Calculated properties

- perovskite-phase BaTiO3 with Na occupying 2 of the Ba sites and Ta occupying 2 of the Ti sites in 8 formula units, SG Cm, 1 SQS, stress = 0, pseudocubic a ≤ b ≤ c: LDA (remark: the same calculation in r2SCAN+rVV10 missed its lab check; the cell is polar, so this may be a frozen ferroelectric's response) polar soft-mode frequency ωSM along a 79 cm⁻¹, soft-mode frequency along the b axis 79 cm⁻¹, soft-mode frequency along the c axis 83 cm⁻¹, fraction of the a-axis ionic permittivity due to the soft mode 0.20, soft-mode fraction of the ionic dielectric constant along b 0.20, soft-mode share of the c-axis lattice permittivity 0.20
- β-ZrF4(100) bearing one additional ZrF4 unit, reaction Zr* + 4 F* + 3 SiI4(g) → ZrFI3(g) + 3 SiFI3(g) at the added Zr atom (originally bonded to 6 F), 1.54 nm^2 surface supercell: ωB97M-V//r2SCAN+rVV10 (remark: r2SCAN+rVV10 missed its lab check on which materials etch) net reaction energy per atom removed 1.38 eV
- monoclinic ZrO2 in P21/c, Sb on Zr's site, net spin 0 μB at charge +1 and 1 μB at charge 0: DD-r2SCAN (remark: one charge is never the lowest (negative U); such barriers missed their lab check, and real ones can be far lower) nonradiative electron capture barrier in the Marcus approximation, charge state +1 before capture 0.03 eV
- N2O* → NO* + N* on Rh(111) precovered with 9.9 O/nm², cell cross-section 1.01 nm^2: RPBE//rev-vdW-DF2 (remark: not checked against measurements; the layer rearranges into a higher form than its reference, and a lower one may exist; the search may have missed a lower arrangement of the layer) reaction energy relative to isolated adsorbed species, without coadsorbate interactions 1.02 eV
- zinc-blende SiGe in F-43m, C on Si's site next to a vacancy of Si, an ordered alloy, charge -1, Cs symmetry, local vibrational mode: the 3rd highest of 3: r²SCAN (remark: the ground state's spin is unsure; the cell may be too small) fractional contribution of the defect's carbon atom to the kinetic energy of the mode 0.92, fraction of the mode's kinetic energy on a Ge atom 2.11 Å from the defect's C atom 0.03, tilt of the defect C atom's oscillation direction away from ⟨111⟩ 8 degrees
- amorphous La2Si2O7, one Ne atom, at one cell's bottleneck, in a ring of 4 La and 4 O atoms, centred 1.61 Å from the nearest atom of the undisturbed glass, closest contact Ne to O 2.23 Å: r2SCAN+rVV10 (remark: not checked against measurements; a learned potential made the glass; bonds of the glass change) energy barrier for permeation from the gas phase to the highest saddle point on the most favourable path through the glass 1.38 eV, energy barrier for diffusion along the easiest path through the glass (highest point minus lowest-energy site) 1.26 eV, ΔZPE (permeation barrier) 0.04 eV
- hydroxylated m-HfO2(-111) with terminal and bridging OH coverages of 2.3 and 2.3 nm⁻², surface O atom (bonded to 3 Hf, and to In of the adsorbate; 1.4 Å below the adsorbate-free surface's top heavy atom) beside intact adsorbed InCl3, surface coverage 0.76 nm⁻²: r2SCAN+rVV10 shortest O–Hf bond 2.13 Å, longest O–Hf bond length 2.28 Å, O–In bond length to the adsorbate 2.29 Å
- the reaction CH3CH2CH2C* → CH3CH2CHC* + H* on Co/Si-terminated CoSi2(110): optB88-vdW//rev-vdW-DF2 (remark: not checked against measurements) reaction energy relative to isolated adsorbed species, without coadsorbate interactions 0.27 eV
- reaction SiCl4* → SiCl3* + Cl* on Si-terminated Mo3Si(110) precovered with 4.4 Cl per nm², cell cross-section 1.35 nm^2: harmonic transition-state theory on r2SCAN+rVV10//rev-vdW-DF2 (remark: the same calculation in rev-vdW-DF2 missed its lab check on clean surfaces' barriers; DFT didn't follow the whole path) log10 of the rate constant of the forward reaction in s⁻¹ at 200 °C 8.7, log10 of the rate constant of the forward reaction in s⁻¹ at 300 °C 9.2, log10 of the rate constant of the forward reaction in s⁻¹ at 400 °C 9.6, common logarithm of the rate constant of the back reaction in s⁻¹ per site, at 300 °C and unit coverages -1.3
- amorphous In-Ga oxide (In:Ga = 2:1), In atom (neighbours O at 2.12, 2.12, 2.17, 2.18 and 2.44 Å; H at 1.93 Å; nearest metal Ga at 3.06 Å; 1.93 Å from the defect) at interstitial H (charge -1; as H on metal; nearest metals In at 1.9 Å, In at 1.9 Å, Ga at 2.3 Å, In at 3.2 Å and Ga at 3.3 Å): r²SCAN (remark: not checked against measurements; a learned potential made the glass; usually not the lowest form at this charge; without the cell's charged background, about 0.2 eV higher per unit of positive charge; with the core hole its sign may differ) initial-state indium 1s core-electron binding energy minus its mean value in the film without defects 0.12 eV, In 1s BE shift (initial state only, same atom, defective minus pristine) -0.21 eV
- non-crystalline In2O3, O atom (bonded to 4 In; 3.12 Å from the defect) at an O vacancy (charge +2; the missing O was bonded to 3 In; nearest metals In at 2.3 Å, In at 2.3 Å, In at 2.6 Å, In at 3.0 Å and In at 3.5 Å): r²SCAN (remark: such values missed their lab check; a learned potential made the glass; includes a lasting rearrangement of the glass) ¹⁷O quadrupolar coupling constant C_Q 3.58 MHz, EFG tensor asymmetry 0.35
- titanium in P63/mmc, hexagonal, freestanding 1.11-nm-thick (10-11)-oriented thin film, conduction along [1-210] at 300 K, 10 layers of atoms, each face ending in Ti and cut 0.37 Å above the layer beneath: r²SCAN (remark: not checked against measurements; magnetic here, unlike the bulk, perhaps spuriously; functionals differ widely on its moments) Sharvin conductance per width GSh/W at a Fermi-level offset of -0.2 eV 8.68 G₀/nm, Sharvin conductance per width GSh/W at a Fermi-level offset of -0.1 eV 8.03 G₀/nm, Sharvin conductance per width GSh/W at a Fermi-level offset of +0.1 eV 6.46 G₀/nm, Sharvin conductance per width GSh/W at a Fermi-level offset of +0.2 eV 7.22 G₀/nm
- amorphous InGaZnO4 of low density (4.75 g/cm³), O atom (of those within 4 Å) whose 1s level changes most at an O vacancy (charge 0): LAK on r2SCAN geometries (remark: such values missed their lab check; a learned potential made the glass; some sites aren't minima in HSE06; some sites include a lasting rearrangement of the glass) mean absolute ¹⁷O NQCC (C_Q) of 32 oxygen sites 4.25 MHz, smallest magnitude of C_Q = e²qQ/h for ¹⁷O among 32 sites 2.46 MHz, highest absolute value of C_Q(¹⁷O) across 32 sites 5.74 MHz, 1σ spread in the magnitude of C_Q(¹⁷O) across 32 sites 0.89 MHz
- OH-terminated α-cristobalite SiO2(101) with 4.9 single Si-OH groups per nm², band of the O-H stretch of OH bonded to Si (one mode per cell) at the reacting site after the step O-HfI3* + H2S → O-HfI2(SH)* + HI (earlier: HfI4 binds at O-H and loses I as HI), supercell cross-section 1.6 nm²: rev-vdW-DF2 (remark: such values missed their lab check in r2SCAN+rVV10; the product may have lower forms) harmonic frequency 3663 cm⁻¹
- bare rutile GeO2(110), etch step PF3(g) → F (on 1 Ge) + PF2 (on 1 O) (PF3 breaking its P-F bond), 1.07 nm² cell: HSE06-D3(BJ)//r2SCAN+rVV10 (remark: not checked against measurements; sensitive to the slab's thickness) E(TS) − E(adsorbed reactants) 0.89 eV, saddle-point energy relative to the separated-reactant asymptote 0.12 eV, reverse barrier height 1.55 eV, overall barrier height (largest energy of any state relative to any preceding state) 0.89 eV
- the reaction SiH4* → SiH3* + H* on Si-terminated tetragonal WSi2(112) precovered with 16.9 F per nm², 1.24 nm² cell: harmonic transition-state theory on optB88-vdW//rev-vdW-DF2 (remark: the same calculation in rev-vdW-DF2 missed its lab check on clean surfaces' barriers; the layer has a lower arrangement that the search missed; the surface itself rearranges; the layer rearranges into a higher form than its reference, and a lower one may exist; may include a further rebuilding of the surface) log₁₀ of the reaction probability per gas-surface collision at 300 °C, without blocking by the layer -16.1
- diffusion of the pair of substitutional W and a vacancy on Al sites along the Σ5 (310)[001] symmetric tilt grain boundary in L12 Al3Sc: PBEsol (remark: not checked against measurements) defect segregation energy, E_seg, from the Al3Sc bulk to the boundary (negative for attraction) -2.46 eV
- gaseous W(iPr)F5, name: pentafluoro(isopropyl)tungsten: G0W0@ωB97X-D3(BJ)//ωB97X-D3(BJ) (remark: not checked against measurements) electron binding energy of occupied level 7, numbered downward from the highest with degenerate levels taken together 15.1 eV, electron binding energy of occupied level 8, numbered downward from the highest with degenerate levels taken together 15.4 eV, electron binding energy of occupied level 9, numbered downward from the highest with degenerate levels taken together 16.0 eV, electron binding energy of occupied level 10, numbered downward from the highest with degenerate levels taken together 16.0 eV, electron binding energy of occupied level 11, numbered downward from the highest with degenerate levels taken together 16.3 eV, electron binding energy of occupied level 12, numbered downward from the highest with degenerate levels taken together 16.8 eV
- reaction Ru(C6H6)(tmm)* → Ru(CH2C(CH)CH2)(C6H6)* + H* on Ru(0001) precovered with 7.5 CO per nm², 1.59 nm² cell, tmm: trimethylenemethane: harmonic transition-state theory on RPBE//rev-vdW-DF2 (remark: any barrier to entering the layer is left out; may be too fast, as any rise to the separated fragments isn't counted) log₁₀ of the reaction probability per gas-surface collision at 300 °C, without blocking by the layer -16.4
- aqueous Si-Si bond oxidation reaction SiF3-SiH2F + H2O2 (cluster model of silicon), with 3 extra water molecules treated explicitly, 1 mol L⁻¹ etchant, oxidation via a multistep mechanism: ωB97M-V/C-PCM//B3LYP-D4 (remark: this method missed its lab check) overall free-energy barrier ΔG‡ (25 °C, largest climb from the reactants or any earlier minimum) 47.2 kJ mol⁻¹, log10(k_Eyring/s⁻¹) per bond at 25 °C with 1 mol/L etchant 4.5
- lone Al adatom on an octahedrally coordinated (1T) HfS2 monolayer: transition-state theory on r2SCAN+rVV10 (remark: this method missed its lab check on barriers; may depend on the cell and k-mesh) k_hop per path along the easiest direction (T = 25 °C) 5.8e+09 s⁻¹, k_hop per path along the easiest direction (T = 100 °C) 2.1e+10 s⁻¹, k_hop per path along the easiest direction (T = 250 °C) 8.7e+10 s⁻¹
- the reaction Al(CH3CH(CH2)CH3)3Cl* + RuCl3* → Al(CH3CH(CH2)CH3)2Cl* + Ru(CH3CH(CH2)CH3)Cl3* on Al/Ru-terminated RuAl(110): rev-vdW-DF2 (remark: this method puts whole depositions too far uphill) reaction energy relative to isolated adsorbed species, without coadsorbate interactions -1.80 eV
- gas-phase dissociative electron attachment e⁻ + BMe2(CH2Ph) → BMe2 + CH2Ph⁻: B2GP-PLYP-D3(BJ)//ωB97X-D3(BJ) (remark: not checked against measurements) reaction threshold energy from thermochemistry at 0 K 3.00 eV
- orthorhombic Hf0.5Zr0.5O2 capacitor with TiN(111) electrodes and an excess of 5.6 oxygen atoms per nm², Ti atom (bonded to 3 N at 2.00 to 2.09 Å, 1 F at 2.12 Å and 1 O at 2.19 Å; bonded to the added F; in the electrode's outer plane that the polarization points away from) at interstitial F (2.1 Å into the orthorhombic Hf0.5Zr0.5O2 from the electrode's outer plane that the polarization points away from) in a stack: LAK ΔSCF on r2SCAN geometries (remark: atoms' shifts narrowly missed their lab check; one small model of the interface; the oxide has a head-to-head domain wall) Ti 2p BE shift vs. the same atom without the defect -0.11 eV
- (001) superlattice composed of the perovskites SrTiO3 and SrZrO3, 3 then 1 cation planes per repeat, zero-stress cell, Pc (No. 7): r2SCAN+rVV10 (remark: not checked against measurements; its symmetry isn't settled) VBM O fraction 0.98, titanium character of the conduction-band-edge states 0.90, oxygen character of the conduction-band-edge states 0.07
- gaseous Co(SiCl3)(CO)4, name: tetracarbonyl(trichlorosilyl)cobalt: G0W0@ωB97X-D3(BJ)//ωB97X-D3(BJ) (remark: not checked against measurements) electron binding energy of occupied level 19, numbered downward from the highest with degenerate levels taken together 25.1 eV, electron binding energy of occupied level 20, numbered downward from the highest with degenerate levels taken together 26.2 eV, electron binding energy of occupied level 21, numbered downward from the highest with degenerate levels taken together 35.5 eV
- bond scission of adsorbed SiF2 that gives SiF* and F* on iridium (100): harmonic transition-state theory on optB88-vdW//rev-vdW-DF2 (remark: the same calculation in rev-vdW-DF2 missed its lab check on barriers) log10 of the rate constant of the forward reaction in s⁻¹ at 200 °C 2.0, log10 of the rate constant of the forward reaction in s⁻¹ at 300 °C 3.8, log10 of the rate constant of the forward reaction in s⁻¹ at 400 °C 5.1, common logarithm of the rate constant of the back reaction in s⁻¹ per site, at 300 °C and unit coverages 7.5, log10 of the reaction probability per incident gas molecule at 300 °C 0.0
- CHOH coadsorbed with acac on Mo(321) (acac preadsorbed at 1.8 nm⁻²), 1.67 nm² cell, acac: acetylacetonate: rev-vdW-DF2 (remark: the layer has a lower arrangement that the search missed) net QTAIM charge on the adsorbate -0.71 e, change in surface work function after adsorption 0.09 eV, highest harmonic vibrational frequency of the adsorbate 3324 cm⁻¹
- a single Zn adatom on bare InAs(110): transition-state theory on rev-vdW-DF2 with r2SCAN+rVV10's prefactor (remark: the same calculation in r2SCAN+rVV10 missed its lab check on barriers) hopping rate per path in the second easiest direction at 25 °C 35000 s⁻¹, hopping rate per path in the second easiest direction at 100 °C 2e+06 s⁻¹, hopping rate per path in the second easiest direction at 250 °C 2.1e+08 s⁻¹, hopping rate per path in the second easiest direction at 400 °C 2.7e+09 s⁻¹
- amorphous In-Ga-Zn oxide (In:Ga:Zn = 5:1:3), O atom (bonded to 2 In, 1 Ga and 1 Zn; to 1 In, 1 Ga and 1 Zn without the defect; 3.27 Å from the defect) at an O vacancy (charge 0; the missing O was bonded to 2 In and 2 Zn; nearest metals Zn at 1.6 Å, Zn at 1.7 Å, In at 2.0 Å, In at 2.3 Å and Ga at 3.3 Å): r²SCAN (remark: not checked against measurements; a learned potential made the glass; the structure isn't a minimum in HSE06; with the core hole its sign may differ) initial-state oxygen 1s core-electron binding energy minus its mean value in the film without defects 0.51 eV, O 1s BE shift (initial state only, same atom, defective minus pristine) 0.03 eV
- SiO2 with an underlying Si3N4 layer, added Al atom (bonded to 3 N at 1.85 to 1.91 Å; 2.1 Å into the amorphous Si3N4 from the interface) at a Si dangling bond (backed by three N) with Al in place of the Si (charge -3; spin moment 1 μB; 2.1 Å into the amorphous Si3N4 from the interface) in a stack: HSE06 ΔSCF (remark: atoms' shifts narrowly missed their lab check; one small model of the interface; the mean of any spin-split line; includes a move of the unpaired electrons, which photoemission may not show) Al 2p BE vs. amorphous Si3N4 VBM (calibrated to one measured line) 69.76 eV
- gas-phase protolysis Ir(CH2CHCHCH2)Cp + CH3OH → Ir(CH2CHCHCH2)(CH3O) + CpH: ωB97M-V//ωB97X-D3(BJ) (remark: this method missed its lab check on transition metals' reaction enthalpies) enthalpy change of the reaction at 298 K 181.1 kJ mol⁻¹, Gibbs free energy change for the reaction at 100 °C and 1 bar 171.4 kJ mol⁻¹, Gibbs free energy change for the reaction at 200 °C and 1 bar 169.4 kJ mol⁻¹, Gibbs free energy change for the reaction at 300 °C and 1 bar 167.6 kJ mol⁻¹, Gibbs free energy change for the reaction at 400 °C and 1 bar 165.8 kJ mol⁻¹